DFT results

Nb4Ir4Ga2BiSb (I-4, #82), [110]–[001] shear strain: +6.75% by GGA-PBEsol (remark: doubtful) → electron effective mass 0.25 electron masses
ScAl3S4F4 (P3m1, #156), at the lattice parameters of Al3GaS4F4 by rVV10 → electron effective mass 0.98 electron masses
Cd2Zn4S5Te (P3), -3% biaxial strain in the (0001) plane by GGA-PBEsol → electron effective mass 0.14 electron masses
beta-Zn2V2O7 (C2/m, #12) by GLLB-SC (remark: doubtful: the cells may differ in a second way, such as a distortion that only some of them made, so their differences needn't come from the stated change) → electron effective mass 2.16 electron masses
Na3SeO4F (I4/mcm) by GGA-PBEsol → electron effective mass 0.58 electron masses
KMg4Sb3 (R-3m) by r²SCAN → electron effective mass 0.30 electron masses
Ca4Mg2As2BiSb (Cm, #8) by LAK → electron effective mass 0.33 electron masses
B2Al3N4P (I-4m2, #119) by LDA → electron effective mass 0.39 electron masses
NaZnF3 (R3c) by BLYP+U → electron effective mass 0.49 electron masses
HgPbS2 (P-4m2, #115) by HSE → electron effective mass 0.29 electron masses
Mg2Al2Se5 (P-3m1, #164), at a pressure of 2 GPa by r2SCAN+D3(BJ) → electron effective mass 0.39 electron masses
Mg3WN4 (C2/m, #12), biaxial ε∥ = +0.5%, (001) plane by HSE → electron effective mass 1.21 electron masses
BaSrAg2Te2F2 (P4mm, #99) by mTASK → electron effective mass 0.39 electron masses
Be2Cd3Se4Te (Imm2, #44) by GGA-PBEsol → electron effective mass 0.10 electron masses
RbSr2BiO5 (Immm, #71) by HSE → electron effective mass 0.53 electron masses
Na2SnCl4 (Cmmm, #65), at the lattice parameters of Na2SnBr4 by HSE (remark: doubtful) → electron effective mass 0.74 electron masses
YOI (R-3m, #166), biaxial ε∥ = -2.4%, (0001) plane by r2SCAN+D3(BJ) → electron effective mass 1.23 electron masses
SiC (P3m1, #156), biaxial ε∥ = +1%, (11-20) plane by LDA → electron effective mass 0.35 electron masses; vs experiment: unstrained SiC (alpha, wurtzite, P63mc): electron mass = 0.6 m_e (300 K)
K4Li2AlGaP4 (I222, #23) by GGA-PBEsol → electron effective mass 0.68 electron masses
C8H4As2 (P21/c) by rVV10 → electron effective mass 1.24 electron masses
MgPb3S2Se2 (R3m) by GGA-PBEsol → electron effective mass 0.24 electron masses
CdPO2F (P21/m, #11) by MVS → electron effective mass 1.15 electron masses
HgB2GeO6 (R-3, #148) by GGA-PBEsol → electron effective mass 0.46 electron masses
Pb2HfZrO6 (Fm-3m), on the lattice of Pb2HfTiO6 by r²SCAN → electron effective mass 0.27 electron masses
Na2Rb2TeSe (Imma, #74) by GGA-PBEsol → electron effective mass 0.26 electron masses
ZnTe (P6422, #181), at a pressure of 8 GPa by GGA-PBEsol → electron effective mass 0.23 electron masses; vs experiment: ZnTe (F-43m) at ambient pressure: electron mass = 0.12 m_e (average weighted mass)
ScNbO4 (I41/amd, #141) by SCAN → electron effective mass 0.98 electron masses
Ba2CePuO6 (Fm-3m) by HSE → electron effective mass 1.48 electron masses
α-CdP2 by GLLB-SC → electron effective mass 0.54 electron masses
AsFBr2 (Cm, #8), at the lattice parameters of AsFCl2 by LDA (remark: doubtful) → electron effective mass 0.73 electron masses
AgH2OCl (Pmma, #51), biaxial ε∥ = -1%, (001) plane by LDA → electron effective mass 0.35 electron masses
C2N2O6S2 (C2/c, #15) by rVV10 → electron effective mass 3.10 electron masses